DFT results

At the SevenNet-l3i5 (machine-learned potential) level, Hf₃Co₃GeSi₂ [P6̄, No. 174] shows an elastic tensor component C44 of 78.09 GPa, a Poisson's ratio (Hill) of 0.349, a polycrystalline longitudinal elastic wave velocity v_l of 4.924 km/s, a transverse wave speed c_T in a polycrystalline solid of 2.372 km/s and a Debye characteristic temperature from elastic data of 324.1 K.

At the DFT (PBE) level, ordered Hf₀.₁₂₅Ti₀.₈₇₅Si [Pm, No. 6] (-1.6% uniaxial strain along [100]) shows a volume per atom of 15.1 Å3/atom.

At the DFT (PBEsol) level, the yttrium indium nitride YInN₂ [P3m1, No. 156] (remark: doubtful) shows a hole conductivity effective mass (directional harmonic mean) of 0.442 m₀.

At the PET-OMAD-S (machine-learned potential) level, Cd5S3Se2 [I-4m2] shows a volume per atom of 26.0 Å3/atom.

At the DFT (r2SCAN) level, PbSiSe₃ [R3m, No. 160] (+1.6% biaxial strain in the (0001) plane) shows a density of states within about 0.2 eV of the Fermi energy of 0.244 states/eV per atom.

At the DFT (r2SCAN) level, Pd₂AuBi intermetallic [Fm3̄m, No. 225] shows a density of states within about 0.2 eV of the Fermi energy of 0.339 states/eV per atom and an avg. Fermi velocity v_F of 8.557 10⁵ m/s.

At the optB86b-vdW level, the ruthenium cobalt nickel germanide RuCoNi₂Ge₄ [Pm, No. 6] (+1.5% biaxial strain in the (001) plane) shows a density of states within about 0.4 eV of the Fermi energy of 0.445 states/eV per atom.

According to DFT (PBEsol), ordered In₀.₅Ga₀.₅N [P3m1, No. 156] has an average electron effective mass of 0.05 m₀.